r²SCAN+rVV10 gives orthorhombic Y2TiO5 (space group Pnma) a calculated density of 4.78 g/cc, an energy relative to competing phases of -12 meV atom⁻¹ and a cohesive energy per atom of 7.27 eV/atom.

r2SCAN meta-GGA predicts that MgSO4 (space group Cmcm) has a calculated density of 3.02 g/cc, an energy relative to competing phases of -79 meV atom⁻¹ and a cohesive energy per atom of 4.79 eV/atom. Measurements on MgSO4 (Cmcm) find a density of 2.93 g/cm³. Measurements on MgSO4 (phase not stated) find a cohesive energy of 4.668 eV per atom (from formation enthalpy).

r2SCAN meta-GGA predicts that B2 MnNi (space group Pm-3m) has a calculated density of 7.57 g/cc, an energy relative to competing phases of -65 meV atom⁻¹, a cohesive energy per atom of 4.22 eV/atom and a Fermi-level density of states of 0.49 per eV per atom.

r²SCAN+U predicts that the lithium nickel aluminum oxide LiNi3AlO5 (space group C2/m) has a calculated density of 5.54 g/cc and an energy relative to competing phases of 25 meV atom⁻¹.

r²SCAN+rVV10 predicts that Sr2PrInSe5 (space group Cmc21) has a calculated density of 5.39 g/cc and an energy relative to competing phases of 28 meV atom⁻¹.

r2SCAN meta-GGA gives the radium tungsten oxide Ra3WO6 (space group Fm-3m) a calculated density of 8.65 g/cc, an energy relative to competing phases of 59 meV atom⁻¹ and a cohesive energy per atom of 5.68 eV/atom.

r2SCAN meta-GGA gives Mg2RhAg (space group P4/mmm) a calculated density of 6.61 g/cc, an energy relative to competing phases of -2 meV atom⁻¹, a cohesive energy per atom of 3.32 eV/atom and a Fermi-level density of states of 0.30 per eV per atom.

r2SCAN meta-GGA predicts that Mn5Ga3 intermetallic (space group Cmmm) has a calculated density of 7.10 g/cc, an energy relative to competing phases of 25 meV atom⁻¹, a cohesive energy per atom of 3.26 eV/atom and a Fermi-level density of states of 0.58 per eV per atom.

r2SCAN meta-GGA gives Sc3ZnGa3 intermetallic (space group C2/m) a calculated density of 5.16 g/cc, an energy relative to competing phases of 25 meV atom⁻¹, a cohesive energy per atom of 3.78 eV/atom and a Fermi-level density of states of 0.48 per eV per atom.

r2SCAN meta-GGA gives the aluminum vanadium oxide Al2VO5 (space group Cmcm) a calculated density of 3.83 g/cc, an energy relative to competing phases of 50 meV atom⁻¹ and a cohesive energy per atom of 6.26 eV/atom.

r²SCAN+rVV10 gives arsenopyrite-type RuSbTe (space group P2_1/c) a calculated density of 8.80 g/cc, an energy relative to competing phases of 16 meV atom⁻¹ and a cohesive energy per atom of 4.37 eV/atom. When it is measured, the density is 8.87 g/cm³ (arsenopyrite type, 298 K, X-ray density).

r2SCAN meta-GGA predicts that LuNi4P2 (space group P42/mnm) has a calculated density of 9.04 g/cc, an energy relative to competing phases of -10 meV atom⁻¹, a cohesive energy per atom of 5.11 eV/atom and a Fermi-level density of states of 0.66 per eV per atom.

r²SCAN+rVV10 gives Bi2Sb2Te3Se3 (space group R3m) a calculated density of 6.86 g/cc, an energy relative to competing phases of 2 meV atom⁻¹ and a cohesive energy per atom of 2.92 eV/atom.

r2SCAN meta-GGA predicts that V4AlGeC2 (space group P-6m2) has a calculated density of 5.77 g/cc, an energy relative to competing phases of 5 meV atom⁻¹, a cohesive energy per atom of 5.72 eV/atom and a Fermi-level density of states of 0.42 per eV per atom.

r2SCAN meta-GGA gives Cr6O11 (space group P-1) a calculated density of 4.98 g/cc, an energy relative to competing phases of 8 meV atom⁻¹ and a cohesive energy per atom of 5.32 eV/atom.

r2SCAN meta-GGA gives Mg5Tl3 intermetallic (space group Cmmm) a calculated density of 6.58 g/cc, an energy relative to competing phases of 11 meV atom⁻¹, a cohesive energy per atom of 1.90 eV/atom and a Fermi-level density of states of 0.34 per eV per atom.

r²SCAN+rVV10 gives In4AsP3 (space group P-43m) a calculated density of 4.98 g/cc, an energy relative to competing phases of 4 meV atom⁻¹ and a cohesive energy per atom of 3.38 eV/atom.

r2SCAN meta-GGA predicts that Rb3Li2Sn9 (space group Immm) has a calculated density of 5.21 g/cc, an energy relative to competing phases of 46 meV atom⁻¹, a cohesive energy per atom of 2.71 eV/atom and a Fermi-level density of states of 0.32 per eV per atom.

r2SCAN meta-GGA predicts that Zn2NCl (space group Pna2_1) has a calculated density of 4.44 g/cc, an energy relative to competing phases of -109 meV atom⁻¹ and a cohesive energy per atom of 2.90 eV/atom.

r2SCAN meta-GGA gives Mn2Pt9Sb (space group P4/mmm) a calculated density of 17.71 g/cc, an energy relative to competing phases of 32 meV atom⁻¹, a cohesive energy per atom of 5.42 eV/atom and a Fermi-level density of states of 0.71 per eV per atom.

r²SCAN+rVV10 gives PN2H (space group P2_12_12_1) a calculated density of 2.64 g/cc, an energy relative to competing phases of -62 meV atom⁻¹ and a cohesive energy per atom of 4.38 eV/atom.

r2SCAN meta-GGA gives the titanium zinc oxide Ti3Zn2O (space group P4_132) a calculated density of 6.11 g/cc, an energy relative to competing phases of -8 meV atom⁻¹, a cohesive energy per atom of 4.46 eV/atom and a Fermi-level density of states of 0.65 per eV per atom.

r2SCAN meta-GGA predicts that CdGaPS (space group R3m) has a calculated density of 4.53 g/cc, an energy relative to competing phases of 39 meV atom⁻¹ and a cohesive energy per atom of 3.19 eV/atom.

r2SCAN meta-GGA predicts that the zirconium zinc carbide Zr2ZnC (space group Cmcm) has a calculated density of 6.59 g/cc, an energy relative to competing phases of 11 meV atom⁻¹, a cohesive energy per atom of 5.80 eV/atom and a Fermi-level density of states of 0.37 per eV per atom.

r²SCAN+rVV10 predicts that NaP (space group P212121) has a calculated density of 2.16 g/cc, an energy relative to competing phases of 6 meV atom⁻¹ and a cohesive energy per atom of 2.86 eV/atom.

r2SCAN meta-GGA gives alpha′-Ga2S3 (space group Cc) a calculated density of 3.56 g/cc, an energy relative to competing phases of -32 meV atom⁻¹ and a cohesive energy per atom of 3.70 eV/atom. Experimentally, Ga2S3 (Cc) has a density of 3.65 g/cm³ (298 K) and a cohesive energy of 3.92 eV per atom (heats of formation).

r2SCAN meta-GGA predicts that the yttrium zirconium nitride Y5ZrN4 (space group C2/m) has a calculated density of 5.63 g/cc, an energy relative to competing phases of 87 meV atom⁻¹, a cohesive energy per atom of 6.04 eV/atom and a Fermi-level density of states of 0.32 per eV per atom.

r2SCAN meta-GGA predicts that Cu2Al intermetallic (space group P6_3/mmc) has a calculated density of 6.88 g/cc, an energy relative to competing phases of 45 meV atom⁻¹, a cohesive energy per atom of 3.98 eV/atom and a Fermi-level density of states of 0.17 per eV per atom.

r2SCAN meta-GGA predicts that Ho3Cd8 intermetallic (space group R-3m) has a calculated density of 9.06 g/cc, an energy relative to competing phases of 18 meV atom⁻¹ and a Fermi-level density of states of 0.26 per eV per atom.

r2SCAN meta-GGA gives the magnesium uranium nitride Mg3UN4 (space group I4/mmm) a calculated density of 6.67 g/cc, an energy relative to competing phases of -153 meV atom⁻¹ and a cohesive energy per atom of 5.03 eV/atom.

r2SCAN meta-GGA predicts that the copper manganese titanium selenide Cu2MnTi3Se8 (space group R-3m) has a calculated density of 5.44 g/cc, an energy relative to competing phases of 10 meV atom⁻¹, a cohesive energy per atom of 4.24 eV/atom and a Fermi-level density of states of 0.28 per eV per atom.

r2SCAN meta-GGA gives Mg2Hg intermetallic (space group Pnma) a calculated density of 6.64 g/cc, an energy relative to competing phases of -12 meV atom⁻¹, a cohesive energy per atom of 1.52 eV/atom and a Fermi-level density of states of 0.34 per eV per atom.